Computed values

Within r2SCAN+rVV10, a free-standing (-111) slab of monoclinic (P21/c) HfO₂ with 6 cation layers (bare, doped with 2 N for O and 1 O vacancy per 44 Å² cell, dopants in the middle layers) (remark: not checked against measurements; the k-mesh can miss a band edge) is found to have an ionization potential (IP) at the face with the higher vacuum level of 6.86 eV, an ionization energy of the surface with the lower vacuum level of 6.56 eV, a χ (face with higher E_vac) of 3.75 eV, an electron affinity χ at the face with the lower vacuum level of 3.45 eV and a calculated energy band gap (counting any surface states) of 3.11 eV.